Computed values

When InGeTe3 (P-31m) is calculated with r2SCAN+rVV10, the energy release (−ΔE) on reactive uptake of O2 is 5.46 eV per molecule and the relative mass taken up as O2 in the first step is 5.6 %.
When Rb2GeSe3 (C2/m) is calculated with r2SCAN+rVV10, the energy release (−ΔE) on reactive uptake of O2 is 4.44 eV per molecule and the relative mass taken up as O2 in the first step is 1.9 %.
When KAs2Te (C2/c) is calculated with r2SCAN+rVV10, the energy release (−ΔE) on reactive uptake of O2 is 4.91 eV per molecule and the relative mass taken up as O2 in the first step is 3.4 %.
We ran r2SCAN+rVV10 on KInSn2S6 (C2/m) and found that its energy release (−ΔE) on reactive uptake of O2 is 4.42 eV per molecule and its relative mass taken up as O2 in the first step is 5.5 %.
We ran DFT-r2SCAN on HoNiSb2 (P4/nmm) (remark: the crystal is unstable) and found that its energy release (−ΔE) on reactive uptake of O2 is 10.28 eV per molecule.
We ran DFT-r2SCAN on ErPd2Pb (Fm-3m) (remark: the crystal is unstable) and found that its energy release (−ΔE) on reactive uptake of O2 is 11.20 eV per molecule.
We ran r2SCAN+rVV10 on IrPS (Pca2_1) and found that its energy release (−ΔE) on reactive uptake of O2 is 4.59 eV per molecule and its relative mass taken up as O2 in the first step is 15.7 %.
When Li5ReO6 (C2/m) is calculated with DFT-r2SCAN, the energy release (−ΔE) on reactive uptake of O2 is 0.00 eV per molecule, the energy release (−ΔE) on reactive uptake of CO2 is 1.38 eV per molecule, the relative mass taken up as O2 in the first step is 0.0 % and the relative mass taken up as CO2 in the first step is 27.8 %.
We ran r2SCAN+rVV10 on Rb2Tl2Se5 (C2/c) (remark: the crystal is unstable) and found that its energy release (−ΔE) on reactive uptake of O2 is 3.56 eV per molecule.
When Pb2GeS4 (P21/c) is calculated with r2SCAN+rVV10 (remark: the crystal is unstable), the energy release (−ΔE) on reactive uptake of O2 is 4.38 eV per molecule.
When wurtzite-stannite Ag2ZnGeS4 is calculated with DFT-r2SCAN, the energy release (−ΔE) on reactive uptake of O2 is 4.02 eV per molecule and the relative mass taken up as O2 in the first step is 5.0 %.
When RbBiSe2 (R-3m) is calculated with r2SCAN+rVV10, the energy release (−ΔE) on reactive uptake of O2 is 3.20 eV per molecule and the relative mass taken up as O2 in the first step is 6.2 %.
When TlIn(CN2)2 (I-42d) is calculated with r2SCAN+rVV10 (remark: the crystal is unstable), the energy release (−ΔE) on reactive uptake of O2 is 6.94 eV per molecule.
When CuNbS3 (Pnma) is calculated with r2SCAN+rVV10, the energy release (−ΔE) on reactive uptake of O2 is 5.16 eV per molecule and the relative mass taken up as O2 in the first step is 10.6 %.
We ran DFT-r2SCAN on lithium orthogermanate (Li4GeO4) (Cmcm) and found that its energy release (−ΔE) on reactive uptake of O2 is 0.00 eV per molecule, its energy release (−ΔE) on reactive uptake of CO2 is 1.69 eV per molecule, its relative mass taken up as O2 in the first step is 0.0 % and its relative mass taken up as CO2 in the first step is 26.8 %.
When Cs2PdSe4 (I-42d) is calculated with r2SCAN+rVV10 (remark: the crystal is unstable), the energy release (−ΔE) on reactive uptake of O2 is 5.11 eV per molecule.